First-principles data

| formula | space group | method | result |
|---|---|---|---|
| V-Ru-Ir compound VRu₃Ir₃ | P6₃/m | r2SCAN | density 16.14 g/cm³; energy above competing phases 34 meV/atom; cohesive energy 6.70 eV/atom; states at Fermi level 0.50 per eV per atom |
| AlFeCaSrO₅ | P2₁2₁2₁ | r2SCAN | density 4.27 g/cm³; energy above competing phases 16 meV/atom; cohesive energy 5.76 eV/atom |
| scandium magnesium nitride (Sc₃MgN) | Pm3̄m | r²SCAN+rVV10 | density 3.15 g/cm³; energy above competing phases -1 meV/atom; cohesive energy 4.77 eV/atom; states at Fermi level 0.78 per eV per atom |
| Hf4ReOs3 | Im-3m | r2SCAN | density 17.85 g/cm³; energy above competing phases 2 meV/atom; cohesive energy 7.85 eV/atom; states at Fermi level 0.31 per eV per atom |